Computed values

At the r2SCAN+rVV10 level, the etch step (*Si)3Si(OH) + HBr(g) → (*Si)3SiBr + H2O(g) (HBr replacing OH) on Si(111), with one OH on each top Si atom (1.15 nm² cell) (remark: not checked against measurements; a proton is already shared or passed in the adsorbed state) shows a binding energy of the reactant to the surface (negative if bound) of -0.66 eV. According to RPBE//r2SCAN+rVV10, the etch step (*Ge)SiHCl2 + HCl(g) → *GeH + SiHCl3(g) (HCl breaking the last Si-Ge back bond) on Ge(111) with a monolayer of H (one on each outermost Ge atom) (1.25 nm² slab model) (remark: not checked against measurements) has a binding energy of the reactant to the surface (negative if bound) of 0.06 eV, an E_rxn (non-interacting products minus non-interacting reactants) of -0.81 eV, an adsorbed product complex energy with respect to the isolated reactants of -0.60 eV and a desorption energy of the gas-phase product of -0.21 eV. According to RPBE//r2SCAN+rVV10, the reaction N-H* + Ta(OEt)5 → N-Ta(OEt)4* + EtOH (first ligand exchange) on (0001)-oriented beta-Si₃N₄ with surface concentrations of 6.0 NH₂/nm2 and 6.0 NH/nm2 (lateral cell size 1.50 nm²) (remark: not checked against measurements) has an initial-state adsorption energy ΔE_ads (negative if energetically favourable) of 0.79 eV, an E_rxn (non-interacting reactants to non-interacting products) of 0.93 eV, a reaction energy ΔE from non-interacting reactants to adsorbed products, desorption not included of 1.29 eV and a desorption energy of the gas-phase product of -0.37 eV. According to HSE06-D3(BJ)//r2SCAN+rVV10, the etch step (*Ge)(*Si)Ge(OH)2 + H2O(g) → (*Ge)Ge(OH)3 + *SiH (H2O breaking the Ge-Si back bond; once the site has reacted with 1 H2O) on Si0.5Ge0.5(100)-(2×1), with one H on each dimer atom (at the Ge that starts bonded to O at 1.79, O at 1.80, Si at 2.40 and Ge at 2.44 Å, whose 2.40 Å bond breaks, 1.22 nm² cell) (remark: not checked against measurements; one random arrangement of the alloy) has a binding energy of the reactant to the surface (negative if bound) of -0.47 eV and a reaction energy ΔEr (product relative to isolated reactants) of 0.14 eV.